r2SCAN run on monoclinic nickel tungstate, +4.5% uniaxial strain along [010], other dimensions held finished: magnetic moment = 0.33 Bohr magnetons per atom
r2SCAN run on MnCo₃Al₂ (Cmmm), at 8 GPa finished: magnetic moment = 0.71 Bohr magnetons per atom
LDA run on RhMnNi₂Se₈ (C2/m) (remark: not the ground state) finished: magnetic moment = 0.21 Bohr magnetons per atom
PBEsol+SOC run on CrSi2 (P4/mmm) (remark: not the ground state) finished: magnetic moment = 0.49 Bohr magnetons per atom